r2SCAN on HSE06 geometries run on monoclinic zirconium(IV) oxide in P21/c, #14, (Ga(Zr)–La(Zr)) defect complex, charge -1, spin 1/2, about C1 symmetry, nucleus: Zr with 7 O at 2.07 to 2.22 Å, 2.18 Å from the atom with the most spin (remark: this charge is never the stable one) finished: quadrupole coupling eQVzz/h of ⁹¹Zr = -20.0 MHz, net spin on the atom (in its Voronoi cell) = -0.006 electrons